DFT results

DFT (r2SCAN) run on monoclinic Pt₄AlSi₃ (Pm) finished: average interband dielectric loss factor ε″ over the 800–2500 nm band = 8.9
DFT (r2SCAN) run on monoclinic Ca₃La₂Ir₂ (C2/m) finished: average interband dielectric loss factor ε″ over the 800–2500 nm band = 32
DFT (r2SCAN) run on tetragonal SrIrAs (I4₁md) finished: average interband dielectric loss factor ε″ over the 800–2500 nm band = 33
DFT (r2SCAN) run on tetragonal Sc₂MgMnC (P4/mmm) finished: average interband dielectric loss factor ε″ over the 800–2500 nm band = 20
DFT (r2SCAN) run on tetragonal ScZr₂Sn₂ (P4/mbm) finished: average interband dielectric loss factor ε″ over the 800–2500 nm band = 32
DFT (r2SCAN) run on tetragonal Ta₄Al₅ (I4/mmm) finished: average interband dielectric loss factor ε″ over the 800–2500 nm band = 41
DFT (r2SCAN) run on La3Ni2Ru2P4 (P-3m1) finished: average interband dielectric loss factor ε″ over the 800–2500 nm band = 22
DFT (r2SCAN) run on tetragonal TiV₄Mo₃ (P4/mmm) finished: average interband dielectric loss factor ε″ over the 800–2500 nm band = 41
DFT (r2SCAN) run on hexagonal ScAuGa (P-62m) finished: average interband dielectric loss factor ε″ over the 800–2500 nm band = 24
DFT (r2SCAN) run on orthorhombic ZrMoN₂ (Pnma) finished: average interband dielectric loss factor ε″ over the 800–2500 nm band = 18
DFT (r2SCAN) run on tetragonal HfTi₂Ga₄ (I4/mmm) finished: average interband dielectric loss factor ε″ over the 800–2500 nm band = 22
DFT (r2SCAN) run on HfZrPd4Al2 (P-6m2) finished: average interband dielectric loss factor ε″ over the 800–2500 nm band = 21
DFT (r2SCAN) run on tetragonal Mg₂TiIr₅B₂ (P4/mbm) finished: average interband dielectric loss factor ε″ over the 800–2500 nm band = 19
r2SCAN+rVV10 run on monoclinic MnCrS₄ (P2/m) finished: average interband dielectric loss factor ε″ over the 800–2500 nm band = 12
DFT (r2SCAN) run on tetragonal MgRhAg₂ (P4/mmm) finished: average interband dielectric loss factor ε″ over the 800–2500 nm band = 19
DFT (r2SCAN) run on orthorhombic Mo₃MnB₄ (Pmm2) finished: average interband dielectric loss factor ε″ over the 800–2500 nm band = 46
DFT (r2SCAN) run on hexagonal Ti₂Sn (P6₃/mmc) finished: average interband dielectric loss factor ε″ over the 800–2500 nm band = 41
DFT (r2SCAN) run on monoclinic Pd₈Ga₂Ge (C2/m) finished: average interband dielectric loss factor ε″ over the 800–2500 nm band = 37
r2SCAN+rVV10 run on orthorhombic RhBi₂ (Pnnm) finished: average interband dielectric loss factor ε″ over the 800–2500 nm band = 25
r2SCAN+rVV10 run on Ca2Sn3Bi3 (P-62m) finished: average interband dielectric loss factor ε″ over the 800–2500 nm band = 22
r2SCAN+rVV10 run on Ba3Au4Sb4 (C2/m) finished: average interband dielectric loss factor ε″ over the 800–2500 nm band = 19
DFT (r2SCAN) run on hexagonal V₄SiC₂As (P-6m2) finished: average interband dielectric loss factor ε″ over the 800–2500 nm band = 37
DFT (r2SCAN) run on tetragonal Mg₂NbRh₅B₂ (P4/mbm) finished: average interband dielectric loss factor ε″ over the 800–2500 nm band = 31
DFT (r2SCAN) run on Sc3Rh4As4 (Immm) finished: average interband dielectric loss factor ε″ over the 800–2500 nm band = 23
DFT (r2SCAN) run on monoclinic VWSi₄ (C2/m) finished: average interband dielectric loss factor ε″ over the 800–2500 nm band = 13
DFT (r2SCAN) run on monoclinic Ti₄C₂O (C2/m) finished: average interband dielectric loss factor ε″ over the 800–2500 nm band = 29
DFT (r2SCAN) run on Ti3Mn2Co (P4/mmm) finished: average interband dielectric loss factor ε″ over the 800–2500 nm band = 32
DFT (r2SCAN) run on tetragonal LaPd₂Al₄Si (P4/nmm) finished: average interband dielectric loss factor ε″ over the 800–2500 nm band = 31
DFT (r2SCAN) run on NbNiRh (Amm2) finished: average interband dielectric loss factor ε″ over the 800–2500 nm band = 46
DFT (r2SCAN) run on hexagonal Hf₂GeSb (P6₃/mmc) finished: average interband dielectric loss factor ε″ over the 800–2500 nm band = 12
DFT (r2SCAN) run on monoclinic RuBiAs (P2₁/c) finished: average interband dielectric loss factor ε″ over the 800–2500 nm band = 30
r2SCAN+rVV10 run on Y6RuTe2 (P-62m) finished: average interband dielectric loss factor ε″ over the 800–2500 nm band = 36